When interstitially incorporated Ga in amorphous TiN (starting positions at the largest voids, after relaxation, mean over sites) is calculated with PBEsol on r²SCAN geometries (remark: not checked against measurements; a learned potential made the glass; an estimate, as the glass settled further at some sites; the glass settled further at some sites), the solution energy with respect to elemental bulk Ga is 1.19 eV.

We ran r²SCAN ΔSCF on r²SCAN+rVV10 geometries on a C atom (bonded to H, C and 2 Co) of intact adsorbed dicobalt hexacarbonyl tert-butylacetylene on clean (-111)-oriented monoclinic HfO2 surface (adsorbed at a surface density of 0.76 × 10¹⁴ per cm²) (remark: its lab check passed, but had no case like this; at best metastable, as a reacted form is lower) and found that its EB(C 1s) (adsorbate-free surface E_vac = 0, calibrated to one experimental line) is 288.89 eV.

We ran LAK on r²SCAN geometries on a Ga atom (bonded to 4 O; 3.46 Å from the defect) at interstitial H (charge -1; as H on metal; nearest metals In at 1.8 Å, Ga at 1.9 Å, Ga at 2.7 Å, Ga at 3.2 Å and In at 3.2 Å) in amorphous oxide with a metal composition of In:Ga:Zn = 2:1:1 (remark: such values missed their lab check; a learned potential made the glass; the structure isn't a minimum in HSE06; usually not the lowest form at this charge; includes a lasting rearrangement of the glass; the sign means little, as η is near 1) and found that its C_Q (e²qQ/h) of ⁷¹Ga is -21.5 MHz.

We ran DD-PBE0 on HSE06 geometries on a lithium–sulfur defect pair (Li_Al–S_N) in AlN (charge +2, spin 3/2, about C3v symmetry, nucleus: Al with 4 N at 1.87 to 1.89 Å, 1.89 Å from the atom with the most spin, mean of 6 alike) (remark: the ground state is unsure) and found that its net unpaired spin inside the atomic Voronoi polyhedron is -0.003 electrons.

When an O atom (neighbours Ga at 1.86 Å (which has 3 O), Zn at 1.96 Å (4 O), Zn at 2.09 Å (5 O), Zn at 2.10 Å (4 O); 3.26 Å from the defect) at an O vacancy with one H 3.4 Å away (charge 0; as H on metal; the missing O was bonded to 2 Ga and 1 Zn; the metals nearest to the vacant site are Ga at 1.3 Å, Ga at 2.0 Å, Zn at 2.6 Å, Zn at 3.1 Å and Zn at 3.4 Å) in amorphous oxide with a metal composition of In:Ga:Zn = 1:1:2 is calculated with r²SCAN (remark: not checked against measurements; a learned potential made the glass; this form is never the stable one in HSE06), the one-third of the trace of the ¹⁷O hyperfine tensor is -25.3 MHz, the ¹⁷O hyperfine coupling Axx (smallest-magnitude principal value) is -13.3 MHz, the ¹⁷O hyperfine principal value (intermediate in magnitude) is -13.5 MHz and the largest-magnitude ¹⁷O A-tensor principal component is -49.2 MHz.

We ran r²SCAN on layered hexagonal (held flat) Zn0.67Mg0.33O with Li on 4.17% of the cation sites and compensating vacancies on 2.08% of the O sites (stress-free, one quasi-random Zn30Mg16Li2O47 cell) (remark: not checked against measurements) and found that its total energy difference with respect to the wurtzite phase is 36.1 meV per formula unit.

When an O atom (neighbours Ga at 1.81 Å (which has 4 O), Ga at 1.89 Å (5 O), Ga at 1.94 Å (5 O)) in amorphous Ga2O3 (defect-free, quenched sample 5, 1 eV broadening, energy scale calibrated to ZnO's measured peak) is calculated with LAK with a full core hole on r²SCAN geometries (remark: not checked against measurements; a learned potential made the glass), the O K-edge XAS peak cross-section (1st of 4 peaks) is 0.88 Mb, the oxygen K-edge photoabsorption cross section at peak 2 of 4 is 0.79 Mb, the O K-edge XANES peak cross-section (peak 3 of 4) is 0.68 Mb and the oxygen K-edge X-ray absorption cross section at peak 4 of 4 is 0.45 Mb.

We ran r²SCAN+rVV10 on the reaction Cl* + H* → HCl(g) (recombinative desorption) at facing atoms of two dimer rows (Ge-Cl and Sn-H) on otherwise H-covered Ge(001) with a (2×1) reconstruction (2.56 nm² surface cell) and found that its d(Cl–H) at the TS (bond formed) is 1.35 Å, its TS bond length of the Sn–H bond that is cleaved is 2.34 Å, its TS bond length of the Ge–Cl bond that is cleaved is 3.09 Å and its lower bound on the imaginary frequency of the transition state is 69 cm⁻¹.

We ran LAK on r²SCAN geometries on 3C-SiC (F-43m) with Be on 6.25% of the Si sites (3.0×10²¹ cm⁻³) (periodic array of neutral dopants, at the undoped r2SCAN lattice, site symmetry -43m, no spin-orbit coupling) (remark: not checked against measurements; another form is close in energy, and other methods may prefer it; the band is ill-defined at some k-points) and found that its Bloch spectral weight of the unfolded band at the Fermi level EF is 64 %, its projection of the band onto Be atoms at the Fermi surface is 4.7 % and its percentage contribution of the replaced atom to the undoped band at the Fermi level is 1.9 %.

When Ti(cyclo[CCHCHCHCH])(CH3)2Cp adsorbed on Si/Ti-terminated C54-TiSi2(131) (axes a < b < c) is calculated with rev-vdW-DF2 (remark: this method missed its lab check; an adsorbate's ring lies on the surface, and has nearly left its metal), the E_form (ref. Ti(s), CH4(g), H2(g)) is 9.74 eV.

We ran r²SCAN on Ru substituting for Ti at the coincidence interface of C54 TiSi2(001) with Ti-terminated TiN(111) (most stable site, solute coverage 1 atom/1.38 nm², coincidence of 7:19 surface cells, twist angle 4.2°, in-plane strain in TiN of -3.1% and -3.6%, axes ordered a < b < c) (remark: an idealized interface, with no sites tried inside the TiN; may not be fully relaxed; the host has moments that may be an artifact; the interface was relaxed in a higher electronic state) and found that its solute-to-nearest-Si distance for the Ru solute is 2.39 Å, its solute-to-nearest-Ti distance for the Ru solute is 2.91 Å, its Bader charge of the Ru solute is -1.27 e, its Hirshfeld magnetic moment of the Ru solute is 0.00 μB and its atomic volume of the Ru solute (Voronoi) is 13.9 Å3.

When HfO2:In (Pca2₁, 6.25% cation-site substitution, 1.56% of O sites vacant for charge balance) ((111) film under +2% biaxial strain, one quasirandom Hf30In2O63 supercell, lowest of the unconstrained polarization-reversal paths found, 32 f.u. reversed) is calculated with HSE06 on r²SCAN+rVV10 geometries (remark: not checked against measurements), the energy barrier to polarisation reversal, ΔEb is 30.9 meV per formula unit.